{"compound": "ScIn₃GaN₅", "space_group": "R3m", "system": "-2.25% biaxial strain in the (0001) plane, other dimensions held", "method": "PET-MAD-S 1.6+D3(BJ) (machine-learned potential)", "remark": "without LO-TO splitting", "highest Γ-point phonon frequency [cm⁻¹]": 721}